DFT results

r2SCAN with spin–orbit coupling run on hexagonal barium metatitanate [P63/mmc], valence-band holes finished: thermopower at 900 K for a doping level of 1e+18 cm⁻³ = 806 μV K⁻¹, thermopower at 900 K for a doping level of 1e+19 cm⁻³ = 608 μV K⁻¹, thermopower at 900 K for a doping level of 1e+20 cm⁻³ = 411 μV K⁻¹, thermopower at 900 K for a doping level of 1e+21 cm⁻³ = 224 μV K⁻¹
r2SCAN with spin–orbit coupling run on CaAg2V4O12 [P4/nbm], electrons (remark: The electrons are so heavy that they may hop rather than move in bands, which the calculation assumes) finished: thermopower at 900 K for a doping level of 1e+18 cm⁻³ = -805 μV K⁻¹, thermopower at 900 K for a doping level of 1e+19 cm⁻³ = -606 μV K⁻¹, thermopower at 900 K for a doping level of 1e+20 cm⁻³ = -408 μV K⁻¹, thermopower at 900 K for a doping level of 1e+21 cm⁻³ = -208 μV K⁻¹
HSE06 with spin–orbit coupling run on BaSnO2 [P21/c], electrons as charge carriers finished: thermopower at 900 K for a doping level of 1e+18 cm⁻³ = -616 μV K⁻¹, thermopower at 900 K for a doping level of 1e+19 cm⁻³ = -419 μV K⁻¹, thermopower at 900 K for a doping level of 1e+20 cm⁻³ = -231 μV K⁻¹, thermopower at 900 K for a doping level of 1e+21 cm⁻³ = -88 μV K⁻¹
HSE06 with spin–orbit coupling run on aphthitalite (tripotassium sodium disulfate), electrons as charge carriers finished: thermopower at 900 K for a doping level of 1e+18 cm⁻³ = -550 μV K⁻¹, thermopower at 900 K for a doping level of 1e+19 cm⁻³ = -353 μV K⁻¹, thermopower at 900 K for a doping level of 1e+20 cm⁻³ = -168 μV K⁻¹